Hf(SeO3)2 (P21/c)
functional: r²SCAN
calculated smallest valence-to-conduction band separation at the same k-point: 4.66 eV
calculated energy gap including spin-orbit interaction: 4.64 eV